DFT results

Task: estimate the HSE06 result for rock-salt CsH [Fm-3m].
Answer: computed least direct gap 3.27 eV and density 3.41 g/cm³
Measurements on CsH (Fm-3m) find a band gap of 4.4 eV (at zero pressure) and a density of 3410 kg/m³, or 3.41 g/cm³ (298 K).

Task: estimate the r2SCAN+D4 result for orthorhombic SbOI [Pnma].
Answer: formation energy -0.9 eV/atom

Task: estimate the r2SCAN+rVV10 result for triclinic RbReO$_2$Cl$_4$ [P1] (spin-restricted).
Answer: density 3.86 g/cm³ and cohesive energy 3.93 eV/atom

Task: estimate the r2SCAN+rVV10 result for tetragonal Tl$_2$MgSiSe$_4$ [P4/nbm].
Answer: formation energy -0.7 eV/atom

Q: What does r2SCAN give for La5LuIn2 [I4/mmm]?
A: The computed band gap is 0.0 eV.

Task: estimate the HSE06 result for monoclinic LiTe$_2$Cl$_3$ [C2/m].
Answer: computed least direct gap 1.38 eV

Q: What does r2SCAN+rVV10 give for monoclinic Rb$_2$LiVO$_4$ [Pc]?
A: The formation energy is -2.4 eV/atom.

Q: What does r2SCAN give for C15b PrMgNi$_4$?
A: The density is 7.60 g/cm³, the energy above competing phases is -29 meV/atom and the states at Fermi level is 0.56 per eV per atom.

Task: estimate the PBEsol result for rhombohedral CaNbN2 [R-3m].
Answer: resistivity at 300 K of a square wire 8 nm wide 67.5 μΩ cm

Q: What does r2SCAN give for scheelite-type NaIO$_4$?
A: The formation energy is -0.7 eV/atom.
As measured, it has a formation enthalpy of -429.28 kJ/mol (298 K).

Q: What does r2SCAN give for orthorhombic RbBiSbF$_7$ [Pmn2$_1$]?
A: The net magnetic moment is 0.0 μB/atom.

Task: estimate the HSE06 result for defect chalcopyrite HgGa$_2$S$_4$.
Answer: computed band gap 2.6 eV
In experiments on HgGa2S4 (I-4), the band gap is 2.84 eV (single crystal, photoelectric measurements).

Q: What does r2SCAN give for rhombohedral CoRh(BO$_3$)$_2$ [R$\bar{3}$]?
A: The formation energy is -1.8 eV/atom.

Q: What does the Bethe-Salpeter equation (on r2SCAN's bands) give for monoclinic Sb$_2$O$_3$ [P2$_1$/m]?
A: The binding energy of the lowest singlet exciton by the Bethe-Salpeter equation is 0.425 eV, the height of the first bright exciton above the lowest singlet is 0.000 meV, the separation of the lowest singlet from the first that isn't dark is 0.000 meV, the total oscillator strength of the first bright exciton is 1.90 per nm³, the best-polarised oscillator strength of the first bright exciton is 5.7 per nm³ and the height of the lowest singlet exciton above the lowest triplet is 256.4 meV.

Q: What does r2SCAN+D4 give for triclinic TaNbO$_3$Cl$_4$ [P1]?
A: The static dielectric constant is 30.

Q: What does r2SCAN give for Zr3As2 [Pnma]?
A: The volume is 20 Å³/atom.